Rh$_6$LiP$_4$ (space group P$\bar{6}$m2) by isotropic Eliashberg theory in PBEsol => superconducting critical temperature T$_c$ from the isotropic Eliashberg equations 0.7 K